Simulation summary

When the TlCs2Sb(010) surface in P2_1/m, no. 11 (7.1 Å thick layer) is calculated with HSE06, the average distance from each atom to its closest neighbor is 3.309 Å, the slab thickness between the outermost nuclei is 6.226 Å and the min. internuclear distance is 2.668 Å. We ran r2SCAN on the (110) surface of TiNbMoAl in P4mm (4.6 Å film) and found that its average distance from each atom to its closest neighbor is 2.621 Å, its slab thickness between the outermost nuclei is 2.938 Å and its min. internuclear distance is 2.550 Å. When the In2Ba3O4S2(101) surface in I4/mmm, no. 139 (4.2 Å thick layer) is calculated with HSE06, the average distance from each atom to its closest neighbor is 2.382 Å, the slab thickness between the outermost nuclei is 3.451 Å and the min. internuclear distance is 2.074 Å. When the (10-10) surface of Pt2Ag in P-3m1 (11.9 Å film) is calculated with r2SCAN, the average distance from each atom to its closest neighbor is 2.719 Å, the slab thickness between the outermost nuclei is 10.50 Å and the min. internuclear distance is 2.660 Å. When the (101) surface of Zr4CoAg in P4/mcc (6.2 Å film) is calculated with r2SCAN, the average distance from each atom to its closest neighbor is 2.591 Å, the slab thickness between the outermost nuclei is 4.909 Å and the min. internuclear distance is 2.374 Å. When the (010) surface of K2AgAuS2 in C2/m (12.6 Å film) is calculated with HSE06, the average distance from each atom to its closest neighbor is 2.631 Å, the slab thickness between the outermost nuclei is 10.05 Å and the min. internuclear distance is 2.322 Å. We ran r2SCAN on the (010) surface of Nb11Mo in Cmmm (13.8 Å film) and found that its average distance from each atom to its closest neighbor is 2.779 Å, its slab thickness between the outermost nuclei is 11.52 Å and its min. internuclear distance is 2.720 Å. We ran r2SCAN on the In3Ag2Au5(001) surface in C2/c, no. 15 (10.3 Å thick layer) (remark: doubtful: the cells may differ in a second way, such as a distortion that only some of them made, so their differences needn't come from the stated change) and found that its average distance from each atom to its closest neighbor is 2.774 Å and its min. internuclear distance is 2.718 Å.